DFT results

r2SCAN+rVV10 run on C6H8O4Zn (No. 13) finished: ΔE(VB1–VB2) = 0.00 eV
DFT (r2SCAN) run on Al2 Ba1 N4 O4 Si3 (No. 36) finished: ΔE(VB1–VB2) = 0.00 eV
r2SCAN+rVV10 run on Sb1 Se1 Te1 Tl1 (No. 160) finished: ΔE(VB1–VB2) = 1.48 eV
DFT (r2SCAN) run on Sb2O5 (Cmcm) finished: ΔE(VB1–VB2) = 0.81 eV
r2SCAN+rVV10 run on Cl6 Mg1 Na1 Y1 (No. 163) finished: ΔE(VB1–VB2) = 0.01 eV
DFT (r2SCAN) run on Ge1 O8 Sr1 V2 (No. 15) finished: ΔE(VB1–VB2) = 0.00 eV
DFT (r2SCAN) run on Ga3 O7 Sr1 Y1 (No. 35) finished: ΔE(VB1–VB2) = 0.00 eV
r2SCAN+rVV10 run on Br6 In1 Pb1 Tl1 (No. 163) finished: ΔE(VB1–VB2) = 0.19 eV
DFT (r2SCAN) run on Ce1 O12 Rb2 U3 (No. 166) finished: ΔE(VB1–VB2) = 0.01 eV
r2SCAN+rVV10 run on CH5FO4PSc (No. 19) finished: ΔE(VB1–VB2) = 0.00 eV
DFT (r2SCAN) run on F1 O2 V1 (No. 1) finished: ΔE(VB1–VB2) = 0.13 eV
r2SCAN+rVV10 run on Cl6 H1 K1 Pd1 (No. 2) finished: ΔE(VB1–VB2) = 0.15 eV